First-principles data

r2SCAN+rVV10 gives the band of the O-H stretch of weakly hydrogen-bonded OH bonded to Si (one mode per cell) at the reacting site after the step O-H* + Ru(EtCp)(dmpd) → O-Ru(dmpd)* + EtCpH (dmpd = 2,4-dimethylpentadienyl) on α-cristobalite SiO2(101) with 4.9 single silanols per nm² (1.6 nm² cell) (remark: the product may have lower forms) a d_avg of the bonds involved in the stretching mode of 0.980 Å, a Cartesian interatomic force constant along the bond of 40.5 eV/Å² and a hydrogen-bond length from H to the metal atom Ru of 2.480 Å. DFT-PBEsol predicts that the band of the symmetric Ga-O stretch of OH bonded to Ga and W (mixed with the bend of OH bonded to Ga and W; one mode per cell) at the reacting site after the step O-WF5* + H2O → O-WF4(OH)* + HF (earlier: WF6 binds at O-H and loses F as HF) on a-InGaZnO4 (6.9 OH/nm²) (cell area 1.2 nm²) (remark: one small patch, and a learned potential made the glass; the product may have lower forms) has a d_avg of the bonds involved in the stretching mode of 1.967 Å. DFT-PBEsol predicts that the band of the O-H stretch of weakly hydrogen-bonded OH bonded to two Al (2 modes per cell) at the reacting site before the step O-H* + O-HfCl3* → (O)2HfCl2* + HCl (earlier: HfCl4 binds at O-H and loses Cl as HCl) on hydroxylated α-Al2O3(0001), with 15.3 bridging OH per nm² (1.4 nm² cell) has a d_avg of the bonds involved in the stretching mode of 0.978 Å. rev-vdW-DF2 gives the band of the O-H stretch of hydrogen-bonded OH bonded to two Hf (the 3rd highest in wavenumber of 3 such; one mode per cell) at the reacting site after the step O-H* + TiCl4 → O-TiCl3* + HCl on OH-covered monoclinic HfO2(-111) (2.3 terminal OH nm⁻², 2.3 bridging OH nm⁻²) (cell area 1.3 nm²) (remark: the product may have lower forms) a d_avg of the bonds involved in the stretching mode of 1.015 Å. DFT-PBEsol predicts that the band of the O-H stretch of weakly hydrogen-bonded OH bonded to three La (2 modes per cell) at the reacting site after the step O-H* + MoO2Cl2 → O-MoO2Cl* + HCl on hydroxylated hexagonal La2O3(0001) at a coverage of 10.0 OH per nm² (cell area 1.2 nm²) (remark: one of several forms of this termination; the product may have lower forms) has a d_avg of the bonds involved in the stretching mode of 0.976 Å. r2SCAN+rVV10 predicts that the band of the Si-N stretch of NH2 bonded to Hf and Si (one mode per cell) at the reacting site after the step N-Hf(NH2)(NEtMe)2* + NH3 → N-Hf(NH2)2(NEtMe)* + HNEtMe (earlier: Hf(NEtMe)4 binds at N-H and loses NEtMe as HNEtMe, then NH3 replaces the grafted group's NEtMe with NH2, releasing HNEtMe) on β-Si3N4(0001) with NH2 and NH coverages of 6.0 and 6.0 nm⁻² (cell area 1.5 nm²) (remark: the product may have lower forms) has a d_avg of the bonds involved in the stretching mode of 1.758 Å and a Cartesian interatomic force constant along the bond of 17.1 eV/Å². rev-vdW-DF2 predicts that the band of the antisymmetric Si-C stretch of CH3 bonded to Mo and Si (one mode per cell) at the reacting site after the step SiMe3(NMe2) → SiMe3* + NMe2* on clean Mo(110) surface (cell area 1.1 nm²) (remark: the product may have lower forms) has a d_avg of the bonds involved in the stretching mode of 1.932 Å. r2SCAN+rVV10 gives the band of the symmetric C-H stretch of CH3 bonded to three Ru (one mode per cell) at the reacting site after the step SiMe3* → SiMe2* + Me* (earlier: SiMe3(NMe2) dissociates at its bond to NMe2) on clean Ru(0001) surface (cell area 1.0 nm²) (remark: the product may have lower forms) a d_avg of the bonds involved in the stretching mode of 1.115 Å and a Cartesian interatomic force constant along the bond of 24.9 eV/Å².